Computed values

An In atom (bonded to 5 O; 3.02 Å from the defect) at an O vacancy holding one H (charge +1; as H on metal; the missing O was bonded to 3 In; nearest metals In at 2.2 Å, In at 2.2 Å, In at 3.0 Å, Zn at 3.2 Å and In at 3.7 Å) in amorphous InGaZnO4 of low density (4.75 g/cm³) was studied in LAK on r²SCAN geometries (remark: such values missed their lab check, which had only other elements; a learned potential made the glass), where its quadrupole coupling C_Q of ¹¹⁵In equals 374 MHz.

An In atom (neighbours O at 2.03, 2.04 and 2.09 Å; H at 1.75 Å; nearest metal Zn at 3.21 Å; 1.75 Å from the defect) at interstitial H (charge -1; as H on metal; nearest metals In at 1.7 Å, In at 2.1 Å, Zn at 2.5 Å, In at 3.2 Å and In at 3.4 Å) in In-Ga-Zn oxide (amorphous, 2:1:1 metal atomic ratio) was studied in DFT-r2SCAN (remark: such values missed their lab check, which had only other elements; a learned potential made the glass; usually not the lowest form at this charge; includes a lasting rearrangement of the glass), where its quadrupole coupling C_Q of ¹¹⁵In equals 198 MHz and its field-gradient asymmetry η equals 0.49.